formula & case & functional & remark & result \\
\hline
NH$_2$- and H-passivated Si(100)-2×1 (one of each per dimer, NH$_2$ lining one side of the row and H the other) & O atom (in Cl2MoO; bonded to Mo) of reacted MoO2Cl2 (split into Cl2MoO (on N) and O (on Si)), coverage 0.85 per nm² & HSE06 ΔSCF on r2SCAN+rVV10 geometries & its lab check passed, but had no case like this; other products may be lower & O 1s binding energy (referenced to the vacuum level of the adsorbate-free surface, calibrated to one measured line) 534.68 eV \\
OH-terminated amorphous InGaZnO$_4$ (6.9 OH nm⁻²) & O atom (bonded to O, and to Ga of the surface) of intact adsorbed O3, coverage 0.86 per nm² & HSE06 ΔSCF on r2SCAN+rVV10 geometries & its lab check passed, but had no case like this; one small patch, and a learned potential made the glass; the surface is metastable, as it has a lower form; a bond of the surface opens & O 1s binding energy (referenced to the vacuum level of the adsorbate-free surface, calibrated to one measured line) 536.74 eV; O 1s core-level shift with respect to the substrate line 2.21 eV \\
pristine molybdenum (110) substrate & O atom (bonded to H and C, and to 2 Mo of the surface) of intact adsorbed EtOH, coverage 0.89 per nm² & r2SCAN ΔSCF on r2SCAN+rVV10 geometries & - & O 1s binding energy (referenced to the Fermi level, calibrated to one measured line) 533.80 eV \\
clean monoclinic HfO$_2$(001) slab & surface O atom (bonded to 2 Hf, and to Mo of the adsorbate; 0.1 Å above the adsorbate-free surface's top heavy atom) beside reacted MoO2Cl2 (split into ClMoO2 (on Hf and O) and Cl (on Hf)), coverage 0.95 per nm² & r2SCAN ΔSCF on r2SCAN+rVV10 geometries & its lab check passed, but had no case like this; the surface is metastable, as it has a lower form; other products may be lower & O 1s binding energy (referenced to the vacuum level of the adsorbate-free surface, calibrated to one measured line) 536.29 eV; O 1s core-level shift with respect to the substrate line 0.24 eV; initial-state part of BE(O 1s) − BE(substrate O 1s) 0.28 eV; final-state contribution to the O 1s core-level shift relative to the substrate peak -0.04 eV \\
OH-terminated amorphous Al$_2$O$_3$ (7.2 OH nm⁻²) & surface O atom (bonded to 3 Al; 2.8 Å below the surface's top heavy atom; O-Al 1.74 to 1.84 Å; one of 3 alike) & HSE06 ΔSCF on r2SCAN+rVV10 geometries & one small patch, and a learned potential made the glass; the surface is metastable, as it has a lower form & binding energy E$_b$ of the oxygen 1s level with respect to the vacuum level on a scale anchored to one measured peak 535.93 eV; O 1s core-level shift with respect to the substrate line -0.06 eV \\
HfO$_2$ (monoclinic, (010) orientation) between TiN(001) electrode layers & O atom (bonded to 3 Hf at 2.04 to 2.16 Å; 3.1 Å from the defect's centre; 4.4 Å into the monoclinic HfO2(010) from the electrode's outer plane) at N on O's site (2.1 Å into the monoclinic HfO2(010) from the electrode's outer plane) in a stack & LAK ΔSCF on r2SCAN geometries & atoms' shifts narrowly missed their lab check; one small model of the interface; the stack has a lower, rebuilt form; includes a wider rearrangement of the stack; atoms move off their sites; the oxide's binding energies are probably too high & O 1s binding energy relative to the Fermi level, calibrated to one measured line 532.18 eV \\
(101)-oriented α-cristobalite SiO$_2$ with a single-silanol surface concentration of 4.9 × 10¹⁴ cm⁻² & surface O atom (bonded to Si, and to Si of the adsorbate; 0.4 Å below the adsorbate-free surface's top heavy atom) beside the adsorbed product of the step O-Si(nPr)Cl2* + H2O → O-Si(nPr)Cl(OH)* + HCl (earlier: Si(nPr)Cl3 binds at O-H and loses Cl as HCl), coverage 0.61 per nm² & PBEsol ΔSCF on r2SCAN+rVV10 geometries & its lab check passed, but had no case like this; the product may have lower forms & O 1s binding energy (referenced to the vacuum level of the adsorbate-free surface, calibrated to one measured line) 537.81 eV; O 1s core-level shift with respect to the substrate line -0.14 eV \\
bare RuAl(110) & O atom (in CHO2; bonded to C, and to Al and Ru of the surface) of reacted HCOOH (split into CHO2 (on Al and Ru) and H (on Ru)), coverage 1.00 per nm² & PBEsol ΔSCF on r2SCAN+rVV10 geometries & its lab check passed, but had no case like this; other products may be lower & O 1s binding energy (referenced to the Fermi level, calibrated to one measured line) 531.46 eV \\
bare TiN(100) & O atom (bonded to C and Si, and to Ti of the surface) of intact adsorbed SiMe3(OEt), coverage 0.86 per nm² & r2SCAN ΔSCF on r2SCAN+rVV10 geometries & its lab check passed, but had no case like this; the hole is probably overscreened in this small cell & O 1s binding energy (referenced to the Fermi level, calibrated to one measured line) 534.07 eV \\
clean AlN(10-10) & O atom (in ClMoO2; bonded to Mo) of reacted MoO2Cl2 (split into ClMoO2 (on Al and N) and Cl (on Al)), coverage 1.08 per nm² & r2SCAN ΔSCF on r2SCAN+rVV10 geometries & its lab check passed, but had no case like this; other products may be lower & O 1s binding energy (referenced to the vacuum level of the adsorbate-free surface, calibrated to one measured line) 535.24 eV \\
hydroxylated wz-ZnO(0001) (5.6 μ-OH nm⁻²) & O atom (bonded to Mo) of intact adsorbed MoO2Cl2, coverage 0.92 per nm² & r2SCAN ΔSCF on r2SCAN+rVV10 geometries & its lab check passed, but had no case like this; the slab has an unscreened polarization field; partly dissociated, with a bond stretched by over 18%; the slab's own field lowers the top's lines by roughly 0.2 eV against the substrate's; a bond of the surface opens; less sure, as electrons probably drifted into a level that the hole pulls down & O 1s binding energy (referenced to the vacuum level of the adsorbate-free surface, calibrated to one measured line) 534.24 eV; O 1s core-level shift with respect to the substrate line 0.97 eV \\
clean MgO(100) & surface O atom (bonded to 5 Mg, and to Si of the adsorbate; 0.1 Å above the adsorbate-free surface's top heavy atom) beside intact adsorbed trisilylamine, coverage 0.71 per nm² & PBEsol ΔSCF on r2SCAN+rVV10 geometries & its lab check passed, but had no case like this; at best metastable, as a reacted form is lower & O 1s binding energy (referenced to the vacuum level of the adsorbate-free surface, calibrated to one measured line) 535.58 eV; O 1s core-level shift with respect to the substrate line 1.54 eV \\
β-Si$_3$N$_4$(0001) (6.0 NH$_2$/nm², 6.0 NH/nm²) & O atom (bonded to C and Hf; accepting an H bond from N; one of 4 alike) of intact adsorbed Hf(OMe)4, coverage 0.67 per nm² & r2SCAN ΔSCF on r2SCAN+rVV10 geometries & its lab check passed, but had no case like this & O 1s binding energy (referenced to the vacuum level of the adsorbate-free surface, calibrated to one measured line) 535.24 eV \\
bare (101) surface of anatase TiO$_2$ & O atom (bonded to Mo, and to Ti of the surface) of intact adsorbed MoO2Cl2, coverage 0.86 per nm² & HSE06 ΔSCF on r2SCAN+rVV10 geometries & its lab check passed, but had no case like this; partly dissociated, with a bond stretched by over 18% & O 1s binding energy (referenced to the vacuum level of the adsorbate-free surface, calibrated to one measured line) 536.38 eV; O 1s core-level shift with respect to the substrate line 0.73 eV \\
W(110)/a-HfO$_2$/W(110) (+6.2 O/nm²) & O atom (bonded to 3 Hf at 2.02 to 2.07 Å; 4.0 Å into the amorphous HfO2 from the electrode's outer plane) in a stack & r2SCAN ΔSCF & atoms' shifts narrowly missed their lab check; one small model of the interface; the stack has a lower, rebuilt form; the oxide's binding energies are probably too high & O 1s binding energy relative to the Fermi level, calibrated to one measured line 531.29 eV \\
pristine iridium (111) substrate & O atom (in CO; bonded to C; one of 2 alike) of the adsorbed product of the step W(CO)5* → W(CO)4* + CO* (earlier: W(CO)6 dissociates at its bond to CO), coverage 0.98 per nm² & PBEsol ΔSCF on r2SCAN+rVV10 geometries & its lab check passed, but had no case like this; the product may have lower forms & O 1s binding energy (referenced to the Fermi level, calibrated to one measured line) 532.12 eV \\
clean monoclinic ZrO$_2$(-111) slab & surface O atom (bonded to 2 Zr, and to C of the adsorbate; level with the adsorbate-free surface's top heavy atom) beside intact adsorbed acetylacetone (enol), coverage 0.75 per nm² & r2SCAN ΔSCF on r2SCAN+rVV10 geometries & its lab check passed, but had no case like this; at best metastable, as a reacted form is lower & O 1s binding energy (referenced to the vacuum level of the adsorbate-free surface, calibrated to one measured line) 536.10 eV; O 1s core-level shift with respect to the substrate line 0.95 eV; initial-state part of BE(O 1s) − BE(substrate O 1s) 0.28 eV; final-state contribution to the O 1s core-level shift relative to the substrate peak 0.67 eV \\
gaseous bis(acetylacetonato)platinum (Pt(acac)2) & O atom (bonded to C and Pt; one of 4 alike), isolated molecule & PBEsol ΔSCF on r2SCAN+rVV10 geometries & its lab check passed, but lacked some of these elements & binding energy E$_b$ of the oxygen 1s level with respect to the vacuum level on a scale anchored to one measured peak 537.56 eV; O 1s core-level shift with respect to O bound to 2 H atoms in gaseous H$_2$O -2.34 eV \\
pristine copper (111) substrate & O atom (bonded to S, and to Cu of the surface) of intact adsorbed MeSO3H, coverage 1.14 per nm² & RPBE ΔSCF on r2SCAN+rVV10 geometries & its lab check passed, but had no case like this & O 1s binding energy (referenced to the Fermi level, calibrated to one measured line) 532.13 eV \\